First-principles data

[r2SCAN meta-GGA] Na₃DyBi₂S₆ (space group C2/m): electron density of states mass = 1.5 m_e, effective density of conduction states at 300 K = 4.5e+19 per cm³, distance to the next conduction band = 0.79 eV, hole mass = 0.68 m_e, hole density of states mass = 1.2 m_e, effective density of valence states at 300 K = 3.4e+19 per cm³
[r2SCAN+rVV10] C₁₄H₁₆N₂S₄ (space group C2/c): electron density of states mass = 4.7 m_e, effective density of conduction states at 300 K = 2.6e+20 per cm³, distance to the next conduction band = 0.00 eV, hole mass = 5.6 m_e, hole density of states mass = 5.6 m_e, effective density of valence states at 300 K = 3.3e+20 per cm³
[r2SCAN meta-GGA] barium copper tin sulfide (space group C2): electron density of states mass = 0.35 m_e, effective density of conduction states at 300 K = 5.3e+18 per cm³, distance to the next conduction band = 0.97 eV, hole mass = 1.9 m_e, hole density of states mass = 2.8 m_e, effective density of valence states at 300 K = 1.1e+20 per cm³
[r2SCAN meta-GGA] TlHF₂ (space group I4/mcm): electron density of states mass = 0.83 m_e, effective density of conduction states at 300 K = 1.9e+19 per cm³, distance to the next conduction band = 1.31 eV, hole mass = 1.1 m_e, hole density of states mass = 1.2 m_e, effective density of valence states at 300 K = 3.2e+19 per cm³